Computed values

## threefold vacancy beside Sc in polar HfO2 at Δμ(O) = −3 eV
r²SCAN (Freysoldt) results
remark: Fermi level 2 eV below the conduction edge
defect formation energy: 2.49 eV

## ZrO2 with a three-coordinate fluorine atom neighboring germanium and yttrium at chemical potential Δμ(O) = −3.7 eV
HSE06 results
remark: Fermi level 2 eV below the conduction edge
defect formation energy: 1.51 eV